First-principles data

When SiH2Cl2(ads) on Mo3Si(110) with Si termination is calculated with rev-vdW-DF2 (remark: this method missed its lab check; some starts fell apart, so it may be short-lived), the adsorption energy (negative values indicate binding) is -1.57 eV and the formation energy E_f with respect to gaseous HCl, SiH4 and H2 is -3.16 eV. We ran r²SCAN+rVV10 on the reaction Si-O + HF → Si-F + H-O of one molecule with one Si-O bond in a-Si4O5N2 (scission of a representative 1.59 Å bond, with 4 O around the attacked silicon and 2 Si subtending 128° at the leaving oxygen) (remark: a learned potential made the glass) and found that its zero-point correction ΔE_ZPE for the intact molecule adjacent to the bond before reaction (vs. isolated molecule and pristine glass) is 0.08 eV. When the elementary step COOH* + * → CO* + OH* on Ir(111) is calculated with harmonic transition-state theory on rev-vdW-DF2 (remark: this method missed its lab check on barriers), the log10 of the forward rate constant in s⁻¹ at 200 °C is 9.0, the log10 of the forward rate constant in s⁻¹ at 300 °C is 9.8, the log10 of the forward rate constant in s⁻¹ at 400 °C is 10.4 and the log10 of the reverse rate constant in s⁻¹ at 300 °C, per site at unit coverages is 6.3. When gaseous HfCpBr (name: bromo(cyclopentadienyl)hafnium) is calculated with CCSD(T)//ωB97X-D3(BJ) (remark: not checked against measurements; a ground state's spin is unsure), the vertical ionization potential is 6.69 eV, the adiabatic ionization energy is 6.52 eV, the vertical electron affinity EA_v is 0.79 eV and the adiabatic electron affinity E_ea is 0.84 eV. When the elementary step C2H4* → 2 CH2* on TiSi(210) with Si termination (indexed with b < c < a) is calculated with harmonic transition-state theory on r²SCAN+rVV10//rev-vdW-DF2 (remark: the same calculation in rev-vdW-DF2 missed its lab check on barriers), the log10 of the forward rate constant in s⁻¹ at 200 °C is 0.7, the log10 of the forward rate constant in s⁻¹ at 300 °C is 2.8, the log10 of the forward rate constant in s⁻¹ at 400 °C is 4.3, the log10 of the reverse rate constant in s⁻¹ at 300 °C, per site at unit coverages is -1.2 and the log10 of the reaction probability per gas-surface collision at 300 °C is -6.5. We ran B3LYP-D4/C-PCM on the second intermediate in the aqueous oxidation of the Ge-Ge bond of GeH(GeH3)(OH)-GeH3 (a cluster model of germanium) by peracetic acid (3 further explicit waters, etchant at 1 mol/L, multistep oxidation; at this point: adduct) and found that its Ge-Ge bond distance (bond to the leaving group) is 2.438 Å. We ran transition-state theory on optB88-vdW//r²SCAN+rVV10 (no better than guessing on published processes) on the initial uptake of HfCl4 with no inhibitor on bare NiSi(010), in the setting Pnma, whose b is the shortest axis versus amorphous SiO2 with 4.1 OH per nm² (precursor pressure of 10 Pa) (remark: r2SCAN+rVV10 missed its lab check on sticking probabilities; first steps on ideal surfaces, not a film's selectivity; one patch of a glass that a learned potential made; the limits are for a further step that takes 1 s or no time; the slab has a lower form; this approach missed its lab check on selectivity; uptake on NiSi(010) may be too high) and found that its lower limit of lg(r_NiSi(010)/r_SiO2) at 150 °C is -3.2, its lower limit of lg(r_NiSi(010)/r_SiO2) at 250 °C is -5.9, its lower limit of lg(r_NiSi(010)/r_SiO2) at 350 °C is -7.6, its upper bound on log10(r_NiSi(010)/r_SiO2) at 150 °C is 0.0, its upper bound on log10(r_NiSi(010)/r_SiO2) at 250 °C is 0.0 and its upper bound on log10(r_NiSi(010)/r_SiO2) at 350 °C is 0.1. When a tetragonal PbTiO3(001) film (space group P4mm) between two short-circuited SrO-terminated SrRuO3(001) electrodes (17 cation planes thick, ending in TiO2, cubic perovskite SrRuO3 strained to fit the film, abrupt single-domain model, with Al in place of all the outermost cations at its top interface, polarized toward the top interface) is calculated with PBEsol on r²SCAN+rVV10 geometries (remark: not checked against measurements; carriers spilled into the film in r2SCAN+rVV10, so barriers and fields reflect a pinned band edge, not the interface; sensitive to spin in the reference capacitor; carriers spilled into the film in r2SCAN+rVV10, so barriers and fields reflect a pinned band edge, not the interface in the reference capacitor), the Δ(E_CBM − E_F) at the top interface relative to the stoichiometric termination is 0.90 eV. When the reaction [C4H9S]* + MoCl5 → Cl* + [C4H9S]MoCl4 at a full inhibitor layer of butanethiol (bound by BuSH + OH* → C4H9S* + H2O; 2.7 per nm²), less one molecule per cell, on non-crystalline TiO2 with 4.1 surface OH groups per square nanometer (surface cell area 1.46 nm², p = 10 Pa) is calculated with transition-state theory on rev-vdW-DF2//r²SCAN+rVV10 (remark: not checked against measurements; from a constrained structure, not a true saddle; one patch of a glass that a learned potential made; the products lie above the transition state; with estimated vibrations), the Arrhenius activation energy referenced to the adsorbed state at 400 °C is 0.39 eV, the log10(k/s⁻¹) from the adsorbed state at 400 °C is 10.3 and the log10 of the reaction probability per impingement at T = 400 °C is 0.0. When HNEt2 adsorbed on bare Ge(100), with buckled dimers (p(2×2)) (associative (non-dissociative) adsorption at 0.78 nm⁻²) is calculated with rev-vdW-DF2//r²SCAN+rVV10 (remark: the same calculation in r2SCAN+rVV10 missed its lab check), the E_ads (negative for stable adsorption) is -1.35 eV. We ran LC-ωPBE-D3(BJ)/SMD//B3LYP-D4 on the aqueous cleavage of the Si-O bond of Si(OSiH3)2(CH3)-OSiH3 (a cluster model of a low-k organosilicate) by NH2O⁻ (3 further explicit waters, etchant at 1 mol/L, associative path) (remark: this method missed its lab check) and found that its ΔG‡(25 °C, largest rise from reactants or any earlier minimum) is 51.8 kJ/mol and its lg(k/s⁻¹) per bond from Eyring theory at 25 °C and c(etchant) = 1 mol/L is 3.7. We ran RPBE//r²SCAN+rVV10 on the reaction Al* + F* + HI(g) → AlI* + HF(g) at a top Al atom (originally bonded to 3 O and 3 F) on fluorinated α-Al2O3(0001), with 15.3 F per nm² (1.37 nm² cell) (remark: not checked against measurements) and found that its ΔE_uptake of the ligand is 2.09 eV. When the Si–N bond-breaking reaction of Si(OH)3-N(SiH3)2 (a cluster representing silicon nitride) with F⁻ and NH4⁺ in water (3 additional explicit water molecules, 1 M preassociated etchant, associative pathway) is calculated with PBE0-D3(BJ)/SMD//B3LYP-D4 (remark: this method missed its lab check; the change with temperature is unreliable; ωB97M-V's Si-N barriers are far below those from measured etch rates), the log10 k (Eyring, per bond, k in s⁻¹, 80 °C, 1 M preassociated etchant) is 2.8. When silicon carbide (SiC) (P63mc) (4H, equibiaxial tensile strain in the (11-20) plane, out-of-plane stress relaxed) is calculated with DFT-PBEsol (remark: not checked against measurements), the ideal biaxial strength (first maximum of the true stress) is 45.3 GPa and the engineering strain at the ideal biaxial strength is 16 %. When gaseous WCl3 (name: tungsten trichloride) is calculated with r²SCAN-D4//ωB97X-D3(BJ) (remark: not checked against measurements; a ground state's spin is unsure), the adiabatic ionization energy is 8.07 eV. We ran r²SCAN+rVV10 on Rh_2 on clean RuAl(110) (putative global minimum, unreacted with the surface) (remark: this method missed its lab check; the program warned about an electronic state; the slab's magnetism may be an artefact) and found that its −E_form per atom of the adsorbed cluster, relative to isolated adatoms (positive = stable) is 0.22 eV, its dissociation energy for loss of one atom as an isolated adatom is 0.43 eV, its energy per atom relative to the bulk metal is 0.75 eV and its average binding energy per atom of the supported cluster, free-atom reference (positive = bound) is 5.04 eV. We ran HSE06-D3(BJ)//r²SCAN+rVV10 on the reaction Si2H6 → SiH2(SiH3)* + H* (opening one of the surface's Si-O bonds) on dehydrated a-SiO2 (1.4 free OH nm⁻², strained and exposed Si) (lateral cell area: 1.45 nm²) (remark: r2SCAN+rVV10 missed its lab check on barriers; a lower, reacted state exists; one patch of a glass that a learned potential made; the slab has a lower form) and found that its E_TS − E_IS, with the adsorbed state as initial state (IS) is 0.40 eV. We ran harmonic transition-state theory on rev-vdW-DF2 on the reaction Pt(cyclo[C(CH2)CHCHCHCH])* → Pt* + cyclo[C(CH2)CHCHCHCH]* on Si-terminated PtSi(011) (axes b < a < c) (remark: this method missed its lab check on barriers; the saddle has no imaginary mode on a rigid slab) and found that its log10 of the forward rate constant in s⁻¹ at 200 °C is 6.0, its log10 of the forward rate constant in s⁻¹ at 300 °C is 7.2, its log10 of the forward rate constant in s⁻¹ at 400 °C is 8.0 and its log10 of the reverse rate constant in s⁻¹ at 300 °C, per site at unit coverages is 11.7. We ran r²SCAN with semicore states on an O atom (bonded to 1 In, 1 Ga and 1 Zn at 1.80 to 2.14 Å) in a-In–Ga–Zn–O with cation ratio In:Ga:Zn = 3:1:2 (sample 3, generated by quenching, no defect introduced) (remark: such values missed their lab check; a learned potential made the glass) and found that its NQCC C_Q for ¹⁷O is 4.92 MHz. When the substitutional Ta-Cl pair (both on Cu sites) in copper (Cu) (Fm-3m) (supercell with 108 lattice sites) is calculated with RPBE on rescaled r²SCAN geometries (remark: not checked against measurements; the interaction reaches far, so further shells and periodic images may matter; only an order of magnitude, with no vibrational entropy), the log₁₀ K_eq for the pairing reaction X + Y ⇌ XY at 100 °C (dilute limit, concentrations normalized per host atom) is 3.0 and the log₁₀ K_eq for the pairing reaction X + Y ⇌ XY at 400 °C (dilute limit, concentrations normalized per host atom) is 2.4. When the SiN dissociation step on Ni/Si-terminated NiSi(111) (SiN(a) → N(a) + Si(a)) is calculated with RPBE//rev-vdW-DF2, the forward activation barrier from the adsorbed reactant is 0.76 eV. When gaseous Zr(allyl)Cl3 (name: (allyl)trichlorozirconium) is calculated with ωB97X-D3(BJ), the smallest Cl-Zr-allyl angle is 105 degrees and the largest Cl-Zr-allyl angle is 117 degrees. We ran r²SCAN+rVV10 on the removal of one surface atom as H2O(g) on initially bare bixbyite In2O3(111), after adsorbing 10.1 HF per nm² (1.78 nm² cell) (remark: not checked against measurements; a rebuilt layer, which a real surface needn't reach; an upper bound) and found that its energy of removal at the most favourable site found, using surface ligands where any are needed is 0.98 eV. When H3SiNMe2 adsorbed on the clean Ni(111) surface (coverage 1.20 per nm², reacted: split into SiC2H8N (on Ni) and H (on Ni), 1 Si-H bond opened) is calculated with vdW-DF2, the shortest Si_ads–Ni_surf bond distance is 2.25 Å. When Gd on Si's site in GeSi3 (P-4m2) (an ordered alloy, on the 2g site with 2 Si + 2 Ge neighbours at a mean 2.38 Å) is calculated with DD-RSH-CAM (remark: a charge may not be stable; this method missed its lab check; 4f levels left out), the (+/0) donor level above the valence band is 0.21 eV, the (+/0) donor level below the conduction band is 0.69 eV, the (0/-) acceptor level above the valence band is 0.41 eV and the (0/-) acceptor level below the conduction band is 0.49 eV. We ran r²SCAN+rVV10//rev-vdW-DF2 on SiHI_ad → SiH_ad + I_ad on RhSi(011) (MnP-type, Si-terminated, axes b < a < c) (remark: the same calculation in rev-vdW-DF2 missed its lab check) and found that its forward activation barrier from the adsorbed reactant is 0.30 eV. We ran LDA on r²SCAN+rVV10 geometries on a shorted capacitor of wurtzite Al0.75Y0.25N (0001) between Ta-ended TaN(111) electrodes (8 cation planes thick, ordered alloy with zigzag chains of the rarer cation, rock-salt TaN strained to fit the film, abrupt single-domain model) (remark: the same calculation in r2SCAN+rVV10 missed its lab check; the electrode is strained by up to 7.8%; an electrode reconstructed; includes any change in the interface's bonding) and found that its Φ_n(P away from electrode) − Φ_n(P toward electrode) is -0.38 eV. When an O atom (bonded to 1 In, 1 Ga and 1 Zn; 3.30 Å from the defect) at interstitial H (charge +1; as a hydroxyl; nearest metals Zn at 2.3 Å, In at 2.5 Å, Zn at 2.6 Å, In at 2.7 Å and Zn at 3.2 Å) in a-In–Ga–Zn–O with cation ratio In:Ga:Zn = 1:1:2 is calculated with LAK on r²SCAN geometries (remark: such values missed their lab check; a learned potential made the glass), the NQCC C_Q for ¹⁷O is 4.06 MHz. We ran ωB97M-V/C-PCM//B3LYP-D4 on the aqueous cleavage of the Sb-O bond of Sb(OH)2-OSb(OH)2 (a cluster model of the native oxide of a III-V compound of Sb) by OH⁻ (3 further explicit waters, etchant at 1 mol/L, associative path) (remark: this method missed its lab check; the change with temperature is unreliable) and found that its lg(k/s⁻¹) per bond from Eyring theory at 80 °C and c(etchant) = 1 mol/L is 8.5. When aqueous Ge–H oxidation of germanium, modeled as a GeH(GeH3)2-H cluster, with peracetic acid as the oxidant (3 additional explicit water molecules, 1 M etchant, single-step oxidation) is calculated with ωB97M-V/SMD//B3LYP-D4 (remark: this method missed its lab check; B3LYP-D4 and ωB97M-V disagree, so the saddle may be misplaced; probably too high, as this functional overestimates saddles with a long O-O bond; ωB97M-V's barriers for Ge and SiGe are far above those from measured etch rates), the ΔG‡(25 °C, largest rise from reactants or any earlier minimum) is 124.7 kJ/mol, the lg(k/s⁻¹) per bond from Eyring theory at 25 °C and c(etchant) = 1 mol/L is -9.1 and the base-10 logarithm of the second-order rate constant per bond in L/(mol·s) from the Eyring equation at 25 °C and infinite dilution is -9.1. We ran RPBE//rev-vdW-DF2 on dissociation of adsorbed cyclo[CH2CH2CH2CH2CH] into cyclo[CH2CH2CH2CHCH]* and H* on Al/Ni-terminated NiAl(110) (remark: not checked against measurements) and found that its reaction energy relative to isolated adsorbed species, without coadsorbate interactions is -0.17 eV. When the Na_Mg defect in magnesia (MgO) (q = -1, defect density 1×10²⁰ cm⁻³, without phonon-carrier scattering) is calculated with PBEsol (partly with r²SCAN force constants) + T-matrix and Boltzmann transport (remark: the same calculation in r2SCAN missed its lab check on dopants that give free carriers; the defect's scattering is probably a little low), the average inverse relaxation time for phonon-defect scattering at 2 THz (force-constant change ΔK only) is 0.047 ns⁻¹, the average inverse relaxation time for phonon-defect scattering at 3 THz (force-constant change ΔK only) is 0.26 ns⁻¹, the average inverse relaxation time for phonon-defect scattering at 4 THz (force-constant change ΔK only) is 0.85 ns⁻¹, the average inverse relaxation time for phonon-defect scattering at 6 THz (force-constant change ΔK only) is 5.3 ns⁻¹, the average inverse relaxation time for phonon-defect scattering at 8 THz (force-constant change ΔK only) is 44 ns⁻¹ and the average inverse relaxation time for phonon-defect scattering at 12 THz (force-constant change ΔK only) is 83 ns⁻¹.